Simulation summary

Within DFT (r2SCAN), interstitial He ($\mathrm{He_{i}}$) in cubic Sc$_{6}$Ni$_{12}$Pt$_{4}$Si$_{7}$ (F-43m, No. 216) is found to have an E$_{bind}$ (single He interstitial) of -0.90 eV, an excess volume of the cell with one added He atom over the pristine cell of 1.4 Å3 and a change in total magnetization of the cell upon insertion of one He atom of 0.00 μ_B. Within DFT (r2SCAN), interstitial He ($\mathrm{He_{i}}$) in trigonal ZnHfN$_{2}$ (P3m1, No. 156) is found to have an E$_{bind}$ (single He interstitial) of -1.66 eV, an excess volume of the cell with one added He atom over the pristine cell of 3.4 Å3 and a change in total magnetization of the cell upon insertion of one He atom of 0.00 μ_B. Within DFT (r2SCAN), interstitial He in Ba4PdIn2O8 (I4/mmm) (remark: in a cell of 30 atoms) is found to have an E$_{bind}$ (single He interstitial) of -0.62 eV and an excess volume of the cell with one added He atom over the pristine cell of 3.6 Å3. Within DFT (PBEsol), interstitial He in alpha-quartz SiO2 (P3221) is found to have an E$_{bind}$ (single He interstitial) of -0.39 eV, an excess volume of the cell with one added He atom over the pristine cell of 7.6 Å3 and a change in total magnetization of the cell upon insertion of one He atom of 0.00 μ_B. Within DFT (r2SCAN), interstitial He in Y4Pd7Pt8 (P4/m) (remark: in a cell of 38 atoms) is found to have an E$_{bind}$ (single He interstitial) of -1.12 eV and an excess volume of the cell with one added He atom over the pristine cell of 3.4 Å3. Interstitial He ($\mathrm{He_{i}}$) in hexagonal Sc$_{2}$MoGaC$_{2}$ (P6$_{3}$/mmc, No. 194) was studied in DFT (r2SCAN), where its E$_{bind}$ (single He interstitial) equals -1.25 eV, its excess volume of the cell with one added He atom over the pristine cell equals 4.6 Å3 and its change in total magnetization of the cell upon insertion of one He atom equals 0.00 μ_B. Within DFT (r2SCAN), interstitial He ($\mathrm{He_{i}}$) in orthorhombic KZr$_{14}$S$_{12}$ (Cmmm, No. 65) is found to have an E$_{bind}$ (single He interstitial) of -0.06 eV, an excess volume of the cell with one added He atom over the pristine cell of 2.2 Å3 and a change in total magnetization of the cell upon insertion of one He atom of 0.00 μ_B. Interstitial He ($\mathrm{He_{i}}$) in tetragonal LaIr$_{2}$Ge$_{2}$ (P4/nmm, No. 129) was studied in DFT (r2SCAN) (remark: in a cell of 20 atoms), where its E$_{bind}$ (single He interstitial) equals -2.11 eV and its excess volume of the cell with one added He atom over the pristine cell equals 4.8 Å3. Interstitial He in Sc3V6C8 (P-31m) was studied in DFT (r2SCAN), where its E$_{bind}$ (single He interstitial) equals -1.76 eV, its excess volume of the cell with one added He atom over the pristine cell equals 5.9 Å3 and its change in total magnetization of the cell upon insertion of one He atom equals 0.00 μ_B. Within DFT (r2SCAN), interstitial He ($\mathrm{He_{i}}$) in rhombohedral Ba$_{2}$Zr$_{7}$O$_{16}$ (R-3, No. 148) (remark: in a cell of 25 atoms) is found to have an E$_{bind}$ (single He interstitial) of -0.84 eV and an excess volume of the cell with one added He atom over the pristine cell of 2.2 Å3. Interstitial He ($\mathrm{He_{i}}$) in monoclinic GdTi$_{4}$C$_{2}$O$_{4}$ (P2/c, No. 13) was studied in DFT (r2SCAN), where its E$_{bind}$ (single He interstitial) equals -0.50 eV, its excess volume of the cell with one added He atom over the pristine cell equals 1.8 Å3 and its change in total magnetization of the cell upon insertion of one He atom equals 0.00 μ_B. Within DFT (r2SCAN), interstitial He ($\mathrm{He_{i}}$) in monoclinic Hf$_{3}$N$_{4}$ (C2/m, No. 12) is found to have an E$_{bind}$ (single He interstitial) of -0.71 eV, an excess volume of the cell with one added He atom over the pristine cell of 1.8 Å3 and a change in total magnetization of the cell upon insertion of one He atom of 0.00 μ_B. Within DFT (r2SCAN), interstitial He ($\mathrm{He_{i}}$) in rhombohedral Zr$_{7}$SiAs$_{6}$ (R-3, No. 148) (remark: in a cell of 14 atoms) is found to have an E$_{bind}$ (single He interstitial) of -2.76 eV and an excess volume of the cell with one added He atom over the pristine cell of 8.9 Å3.